First-principles data

## gas-phase ion-pair formation e⁻ + IrCp(CO)(N2) → Ir(CO)(N2)⁺ + Cp⁻ + e⁻
B2GP-PLYP-D3(BJ)//ωB97X-D3(BJ) results
remark: not checked against measurements
thermodynamic threshold energy at 0 K: 10.36 eV

## gas-phase ion-pair formation e⁻ + SiMe2(NHMe) → SiMe(NHMe)⁺ + CH3⁻ + e⁻
PBE0-D3(BJ)//ωB97X-D3(BJ) results
remark: not checked against measurements
thermodynamic threshold energy at 0 K: 9.80 eV

## gas-phase dissociative electron attachment e⁻ + SbHMe → SbH + CH3⁻
PBE0-D3(BJ)//ωB97X-D3(BJ) results
remark: not checked against measurements
thermodynamic threshold energy at 0 K: 2.28 eV

## gas-phase dissociative attachment (e + Ga(SiH₃)₂ → SiH₃⁻ + Ga(SiH₃))
r²SCAN-D4//ωB97X-D3(BJ) results
remark: not checked against measurements
thermodynamic threshold energy at 0 K: 0.29 eV

## electron-induced dipolar dissociation of gaseous PH₂(OH) into PH₂⁺ and OH⁻
r²SCAN-D4//ωB97X-D3(BJ) results
remark: not checked against measurements
thermodynamic threshold energy at 0 K: 12.12 eV

## gas-phase dissociative electron attachment e⁻ + Ta(NtBu)F2 → Ta(NtBu)F⁻ + F
ωB97M-V//ωB97X-D3(BJ) results
remark: not checked against measurements
thermodynamic threshold energy at 0 K: 5.22 eV

## the gas-phase dissociative electron attachment e⁻ + AsH(NMe2) → As(NMe2) + H⁻
PBE0-D3(BJ)//ωB97X-D3(BJ) results
remark: not checked against measurements; a ground state's spin is unsure
thermodynamic threshold energy at 0 K: 2.27 eV

## process C₂H₅(g) + e⁻ → C₂H₄(g) + H⁺(g) + 2e⁻, parent molecule: ethyl radical
PBE0-D3(BJ)//ωB97X-D3(BJ) results
remark: not checked against measurements
thermodynamic threshold energy at 0 K: 15.30 eV